{"formula": "hafnium(III) nitride", "sg": "Fm-3m", "case": "diffusion of interstitial C, in its equilibrium configuration C kicks out a host N atom and occupies its site", "xc": "PBEsol on rescaled r2SCAN geometries", "remark": "not checked against measurements; reaching this path from the most stable site may cost more", "migration barrier for 3D diffusion without ZPE correction [eV]": 2.39, "Em for 3D diffusion (incl. r2SCAN ZPE) [eV]": 2.37}
{"formula": "vanadium on In's site in free-standing monolayer InSe", "xc": "r2SCAN+rVV10", "remark": "not checked against measurements", "neutral formation energy from bcc V and solid In [eV]": 0.79}
{"formula": "O in-diffusion at the Si-terminated (021) surface of C49-TiSi2", "case": "axes a < c < b, the most weakly bound atom of an adsorbed layer of 9.8 O atoms/nm² (8 per cell), with the others left on the surface, from its most stable site up to 2.37 Å deep to that 2.37 to 4.73 Å deep", "xc": "BEEF-vdW + harmonic transition-state theory on rescaled rev-vdW-DF2 geometries and vibrations", "remark": "not checked against measurements; the real surface would probably be partly covered by its own adatoms; the layer reconstructs the surface, and other reconstructions may be lower; a whole plane shifted sideways, so it may depend on the slab's size; metastable, as a structure with another adatom moved lies over 1 eV lower", "log₁₀ rate constant (s⁻¹) at 200 °C": -5.6, "log₁₀ rate constant (s⁻¹) at 300 °C": -2.3, "log₁₀ rate constant (s⁻¹) at 400 °C": 0.0}
{"formula": "hydroxylated α-cristobalite SiO2(101) (single silanols, 4.9 OH/nm²)", "case": "C atom (in C2H7O3Si; bonded to 3 H and Si; one of 2 alike) of the adsorbed product of the step O-SiHMe2* + O3 → O-SiMe2(OOOH)* (earlier: SiH2Me2 binds at O-H and loses H as H2), areal coverage of 0.61 per square nanometer", "xc": "HSE06 ΔSCF on r2SCAN+rVV10 geometries", "remark": "its lab check passed, but had no case like this; the product may have lower forms", "C 1s binding energy (referenced to the vacuum level of the adsorbate-free surface, calibrated to one measured line) [eV]": 289.76}